According to PBE+U, Sr2GdSb2As2 (space group Fdd2) has an energy of formation of -0.86 eV/atom.
At the PET-OMat-S (machine-learned potential) level, AsGaInP (space group #25) shows an energy of formation of -0.28 eV/atom.
At the DFT-PBEsol level, HfMo (space group #187) shows an energy of formation of 0.36 eV/atom.
At the PET-OMat-S (machine-learned potential) level, Mo2CoNiSi8 (space group P2/m) shows an energy of formation of -0.21 eV/atom.
At the DFT-PBEsol level, WVMo2O8 (space group Pmmm) (remark: doubtful: it includes the strain energy of another functional's geometry) shows an energy of formation of -2.07 eV/atom.
At the rSCAN level, Fe3In (space group #221) shows an energy of formation of 0.14 eV/atom.
According to DFT-PBE, HfGeO4 (space group Cmmm) (remark: doubtful) has an energy of formation of -2.52 eV/atom.
At the DFT-r2SCAN level, MoGeO4 (space group I-4m2) (remark: doubtful: it includes the strain energy of another functional's geometry) shows an energy of formation of -1.74 eV/atom.
At the DFT (LDA) level, C5GeSi5Sn (space group #8) shows an energy of formation of 0.24 eV/atom.
According to PET-MAD-S 1.6 (machine-learned potential), AlB2N3 (space group P-6m2) (remark: doubtful: it includes the strain energy of another functional's geometry) has an energy of formation of -0.61 eV/atom.
At the DFT-r2SCAN level, ScCd2SbO6 (space group Fm-3m) (remark: doubtful: it includes the strain energy of another functional's geometry) shows an energy of formation of -1.81 eV/atom.
According to DFT-r2SCAN, NbS8W3 (space group #187) (remark: doubtful: it includes the strain energy of another functional's geometry) has an energy of formation of -0.96 eV/atom.
At the SevenNet-l3i5+D3(BJ) (machine-learned potential) level, Zr2Se3S (space group Cm) shows an energy of formation of -1.39 eV/atom.
At the DFT-PBEsol level, niobium phosphide (space group #194) (started as wurtzite) shows an energy of formation of -0.58 eV/atom.
According to PET-OMAD-S (machine-learned potential), Nb6PbSn (space group #200) has an energy of formation of -0.07 eV/atom.
At the MACE-MPA-0 (machine-learned potential) level, CNbSiTa (space group #123) shows an energy of formation of 0.00 eV/atom.
According to LAK, Sc2InAl3N6 (space group C2/m) (remark: doubtful: it includes the strain energy of another functional's geometry) has an energy of formation of -1.11 eV/atom.
According to DFT-r2SCAN, Pb2SnTiS6 (space group Pmm2) (remark: doubtful: it includes the strain energy of another functional's geometry) has an energy of formation of -0.75 eV/atom.
At the DFT (LDA) level, S4SnTi (space group #156) shows an energy of formation of -1.03 eV/atom.
According to DFT-PBEsol, O6PbSr2Ti (space group #225) has an energy of formation of -2.48 eV/atom.
At the rev-vdW-DF2 level, Pt4SSeTe6 (space group P3m1) shows an energy of formation of -0.03 eV/atom.
According to rSCAN, RhCo2 (space group C2/m) (remark: doubtful: it includes the strain energy of another functional's geometry) has an energy of formation of 0.03 eV/atom.
At the MACE-MPA-0 (machine-learned potential) level, O6RbRu2Sc (space group #121) shows an energy of formation of -1.60 eV/atom.
According to r²SCAN+rVV10, ordered W0.25Mo0.75O3 (space group #6) has an energy of formation of -2.12 eV/atom.
According to PET-OMAD-S+D3(BJ) (machine-learned potential), AlGaInN3 (space group #8) has an energy of formation of -0.74 eV/atom.
At the revPBE level, Co3HfP2 (space group #191) shows an energy of formation of -0.62 eV/atom.
According to DFT-PBEsol, BaO2SnTe (space group #123) has an energy of formation of -1.13 eV/atom.
According to SevenNet-0+D3(BJ) (machine-learned potential), CaHf2O6Sn (space group #38) has an energy of formation of -3.02 eV/atom.
At the DFT (LDA) level, Co2Fe3Rh (space group #51) (remark: doubtful: it includes the strain energy of another functional's geometry) shows an energy of formation of 0.10 eV/atom.
According to DFT-PBEsol, N3TaZr2 (space group #139) has an energy of formation of -1.66 eV/atom.
According to DFT (LDA), TiGeO4 (space group Pnc2) (remark: doubtful: it includes the strain energy of another functional's geometry) has an energy of formation of -2.69 eV/atom.
According to DFT-PBE, IMgScTe2 (space group #10) has an energy of formation of -0.93 eV/atom.